DFT results

the reaction SiCl3OCH3* → SiCl2OCH3* + Cl* on Si-terminated NbSi2(10-12) / harmonic transition-state theory on optB88-vdW//rev-vdW-DF2 (remark: the same calculation in rev-vdW-DF2 missed its lab check on barriers; DFT didn't follow the whole path) / log10 of the forward rate constant in s⁻¹ (200 °C) 5.7 / log10 of the forward rate constant in s⁻¹ (300 °C) 6.6 / log10 of the forward rate constant in s⁻¹ (400 °C) 7.3 / log10 of the backward rate constant in s⁻¹ (300 °C, per site at unit coverages) -4.0 / log10 of the reaction probability per collision from the gas (300 °C) -5.2
bare Ru(0001) vs. methylated amorphous SiO2 standing in for SiOCH, σ(Si-CH3) = 2.8 nm⁻², σ(OH) = 1.4 nm⁻², initial uptake of RuO4 after the inhibitor trimethoxy(propyl)silane (100 Pa; a full layer wherever it stays), partial pressure of the precursor: 10 Pa / transition-state theory on rev-vdW-DF2//r2SCAN+rVV10 (no better than guessing on published processes) (remark: this method missed its lab check on sticking probabilities; first steps on ideal surfaces, not a film's selectivity; one patch of a glass that a learned potential made; the slab may have a lower form; this approach missed its lab check on selectivity; uptake on Ru(0001) may be too high; uptake on SiOCH may be too low) / log10 of the uptake rate on Ru(0001) over that on SiOCH (150 °C) 13.8 / log10 of the uptake rate on Ru(0001) over that on SiOCH (250 °C) 11.9 / log10 of the uptake rate on Ru(0001) over that on SiOCH (350 °C) 10.6
a-Ga-Zn-O (cation ratio Ga:Zn = 1:5), Zn atom (bonded to 4 O; 2.61 Å from the defect) at an O vacancy holding one H (charge -1; as H on metal; the missing O was bonded to 2 Ga and 1 Zn; nearest metals Ga at 1.7 Å, Zn at 1.8 Å, Ga at 2.5 Å, Zn at 3.1 Å and Zn at 3.3 Å) / LAK on r2SCAN geometries (remark: such values missed their lab check; a learned potential made the glass; metals trap two of the electrons, and in HSE06 such forms are almost never as stable as charge +1) / quadrupole coupling C_Q of ⁶⁷Zn 25.2 MHz
aqueous-phase complex formation step [PtCl(H2O)3]⁺ + Cl⁻ ⇄ [PtCl2(H2O)2] + H2O / r2SCAN-D4/SMD//B3LYP-D4 with no outer waters (remark: the same calculation in ωB97M-V/SMD missed its lab check; the method's mean absolute error on like measurements is 8.8 log units) / log10 of the binding constant at 25 °C 16.0
the reaction CH3* → CH2* + H* on Al-terminated RuAl(100) precovered with 5.6 CH3 per nm², 1.07 nm² cell / rev-vdW-DF2 (remark: not checked against measurements; the layer rearranges into a higher form than its reference, and a lower one may exist) / reaction energy (each species adsorbed separately) 0.68 eV
the reaction RuO(C2H5)F3* → RuO(C2H4)F3* + H* on Ru(0001) / rev-vdW-DF2 (remark: this method puts whole depositions too far uphill) / reaction energy (each species adsorbed separately) -0.19 eV
α-cristobalite SiO2(101) surface with 4.9 single silanols/nm², etch step (*O)SiF3 + CH3F(g) → *OCH3 + SiF4(g) (CH3F breaking the last Si-O back bond; once the site has reacted with 2 HF), supercell cross-section 1.63 nm² / r2SCAN+rVV10 (remark: the saddle covers only a later part of the step) / zero-point correction to the activation barrier (from the adsorbed state) -0.05 eV / zero-point correction to the transition-state energy (relative to the separated reactants) -0.01 eV
substitutional Ni on Si sites at the (011) twin boundary of MnP-type NiSi, one antisite atom per 0.66 nm² / RPBE (remark: not checked against measurements; a lower, rearranged form isn't counted) / Rice-Wang change in the work of separation per antisite atom (negative if embrittling) (antisite atom at its most stable site on either fracture surface) -0.12 eV